{"formula": "gaseous Ni(CH3C(O)O)Cl", "xc": "ωB97M-V//ωB97X-D3(BJ)", "remark": "the singlet is spin-contaminated, so the true gap may be twice this", "energy of the singlet relative to the triplet [kJ/mol]": 42.6}
{"formula": "gaseous Ni(SiH3)(dmap)", "case": "dmap: 1-dimethylamino-2-propoxide", "xc": "PW6B95-D3(BJ)//ωB97X-D3(BJ)", "remark": "the singlet is spin-contaminated, so the true gap may be twice this", "energy of the singlet relative to the triplet [kJ/mol]": 30.0}